{"formula": "Ga3AlP4", "sg": "P-43m", "case": "Y on Al's site, an ordered alloy", "xc": "DD-RSH-CAM", "shortest Y–P bond length, q = 0 [Å]": 2.63, "Y dopant offset from the lattice site at q = 0 [Å]": 0.04}